* GaAs–GaP alloy (40% GaP) doped with Be to 10^17.9 cm⁻³ and grown at 1000 °C, anion share 0.5 and a hydrogen partial pressure of 10^0 bar: VASP (PBEsol with hybrid band edges) log10 of the holes per cm³ 17.83, acceptor level 0.0278 eV, supersaturation -1.07 eV